{"compound": "gaseous SiMe2Cl2", "system": "name: dichlorodimethylsilane", "method": "binary-encounter-Bethe (BEB) theory on Hartree-Fock orbitals with an ωB97M-V threshold", "remark": "not checked against measurements", "total electron impact ionisation cross-section at 100 eV [Å²]": 14.0, "total electron impact ionisation cross-section at 200 eV [Å²]": 10.9, "total electron impact ionisation cross-section at 500 eV [Å²]": 6.24, "total electron impact ionisation cross-section at 1000 eV [Å²]": 3.75}
{"compound": "gaseous InCl3(NHMe2)", "system": "name: trichloro(dimethylamine)indium", "method": "binary-encounter-Bethe (BEB) theory on Hartree-Fock orbitals with an ωB97M-V threshold", "remark": "not checked against measurements", "total electron impact ionisation cross-section at 100 eV [Å²]": 19.8, "total electron impact ionisation cross-section at 200 eV [Å²]": 15.8, "total electron impact ionisation cross-section at 500 eV [Å²]": 9.40, "total electron impact ionisation cross-section at 1000 eV [Å²]": 5.74}